Calculated properties

- ScZrZn3 in Cmcm, (010) surface, 12.7 Å film: r2SCAN work function 3.09 eV
- MoPd2 in R-3m: PBEsol density of states within about 0.2 eV of the Fermi level 1.057 states/eV per atom, mean Fermi velocity 4.199 10⁵ m/s